Computed values

crystal  space group  case  method  remark  substitution energy [eV]
B2 RuV  -  Ag replacing vanadium (Ag_V), 1 out of 16  HSE06  -  -0.01
Sc3Al2N5  R-3m  S substituting for N (site 3 of 3), 1 in 20  r2SCAN  -  2.36
antiperovskite SnCa₃O  Pm3̄m  Ge replacing Sn (Ge_Sn), 1 out of 8  HSE06  -  0.40
chalcopyrite AgInS2  I-42d  Ga substituting for In, 1 in 10  LDA  doubtful: it includes the strain energy of another functional's geometry  -0.34
ordered In₀.₈Al₀.₂P₀.₈As₀.₂  Imm2  Sn replacing In (Sn_In) (site 3 of 4), 1 out of 12  r2SCAN  -  1.58
AgWSr₂O₆  C2/m  La replacing Sr (La_Sr), 1 out of 6  PBEsol  -  -2.51
ordered Hf₀.₂₅Zr₀.₇₅Se₁.₅Te₀.₅  P3m1  Bi replacing Se (Bi_Se) (site 2 of 6), 1 out of 18  rVV10  -  2.58
MoNb₂Ti  Fm3̄m  Sn replacing Nb (Sn_Nb), 1 out of 32  PBEsol  -  -0.68
Al₅GaSrBa₄  P6̄m2  Zn replacing Ga (Zn_Ga), 1 out of 4  TM  doubtful: it includes the strain energy of another functional's geometry  0.74
Fe₄MnSc  F4̄3m  Os replacing Fe (Os_Fe), 1 out of 16  LDA  doubtful: it includes the strain energy of another functional's geometry  -0.93
LaYCo2  C2  Zn substituting for Co (site 1 of 2), 1 in 14  vdW-DF-cx  doubtful: it includes the strain energy of another functional's geometry  -0.40
chalcopyrite magnesium germanium arsenide  -  Pt replacing Mg (Pt_Mg), 1 out of 8  PET-MAD-S 1.6 (machine-learned potential)  -  1.43
2H-niobium disulfide  P6₃/mmc  Li replacing Nb (Li_Nb), 1 out of 8  rev-vdW-DF2  -  3.13
Ga₂Ca₂O₅  Ima2  Cd replacing Ca (Cd_Ca), 1 out of 8  r2SCAN+rVV10  -  4.38
nine-layer rhombohedral barium ruthenate  -  Rb replacing Ba (Rb_Ba) (site 2 of 2), 1 out of 6  SOGGA  doubtful: it includes the strain energy of another functional's geometry  2.93
AgTi₂  I4/mmm  In replacing Ti (In_Ti), 1 out of 18  HSE06  -  0.04
ordered PbSe₀.₄Te₀.₆  C2/m  Li replacing Pb (Li_Pb) (next to 6 Se), 1 out of 15  BEEF-vdW  doubtful: it includes the strain energy of another functional's geometry  -0.07
PbHgSSe  P3m1  Ag substituting for Pb, 1 in 9  LDA  doubtful: it includes the strain energy of another functional's geometry  1.76
ordered Ga₁.₅Al₀.₅NP  P3m1  Se replacing N (Se_N) (next to 1 Al and 3 Ga), 1 out of 8  PBEsol  -  0.49
Mg3Pt12Ge  P4/mmm  Cu substituting for Mg (site 1 of 2), 1 in 6  PBEsol  -  1.95
Co₂ThP₂  P4/nmm  Bi replacing P (Bi_P) (4-fold site), 1 out of 12  vdW-DF2  -  3.58
GaGeSb  P3̄m1  As replacing Ge (As_Ge), 1 out of 8  r2SCAN+SOC  -  0.44
cubic strontium ferrate(IV)  -  Al replacing Fe (Al_Fe), 1 out of 8  r2SCAN+rVV10  doubtful  -3.35
ordered ZnCl₁.₅Br₀.₅  Pmm2  Sb replacing Zn (Sb_Zn) (next to 2 Br and 2 Cl), 1 out of 8  PBEsol+D3(BJ)  doubtful: it includes the strain energy of another functional's geometry  2.63
Al₃Ag₅Sr₂  C222  Li replacing Ag (Li_Ag) (site 4 of 4), 1 out of 15  HSE06  -  0.10
ordered CaZn₂Ge₀.₅Si₁.₅  C222  In replacing Si (In_Si) (5-fold site), 1 out of 9  r2SCAN  -  0.47
La2Cu4Ge3As  P4mm  Bi substituting for Ge (site 1 of 3), 1 in 9  LDA  doubtful: it includes the strain energy of another functional's geometry  1.04
tantalum  Im3̄m  Pd substitutional (Pd_Ta), 1 out of 32  PBEsol  doubtful  -0.66
SnZnLa  P6₃/mmc  Hf replacing La (Hf_La) (site 1 of 2), 1 out of 12  MACE-MPA-0 (machine-learned potential)  -  2.33
SnIrSe  P2₁/c  In replacing Sn (In_Sn), 1 out of 12  SG4  doubtful: it includes the strain energy of another functional's geometry  0.93
ScAl2GaO6  R3  Sn substituting for Al (site 2 of 2), 1 in 8  revTPSS  doubtful: it includes the strain energy of another functional's geometry  5.45
ilmenite zinc metastannate  -  Fe replacing Zn (Fe_Zn), 1 out of 8  HSE06  doubtful: it includes the strain energy of another functional's geometry  -0.26